DFT results

OH-terminated α-cristobalite SiO2(101) with 4.9 single Si-OH groups per nm², band of the Si-O stretch of OH bonded to Si (one mode per cell) at the reacting site after the step Hf-O-H* + Hf(NMe2)4 → Hf-O-Hf(NMe2)3* + HNMe2 (earlier: HfCl4 binds at O-H and loses Cl as HCl, then H2O replaces the grafted group's Cl with OH, releasing HCl (three times)), 1.6 nm² cell
functional: rev-vdW-DF2
remark: the product may have lower forms
mean length of the bonds involved in the stretch: 1.613 angstrom